With r²SCAN+rVV10, we obtain for the etch step H2O2(g) → H2O (near the surface, with no covalent bond to it) + O (on the site's own Si and its neighbour Si), with the surface's Si-Si parted (the first reaction of H2O2 near the Si-Si back bond of (*Si)(*SiH)2SiF) on Si(110), with one H on each top Si atom (1.25 nm² cell) (remark: a structure isn't fully relaxed) a change in the cell's outward dipole (at the transition state, from the surface before the step) of -0.06 e Å and a Hirshfeld charge of the reacting Si atom (at the transition state) of 0.20 e.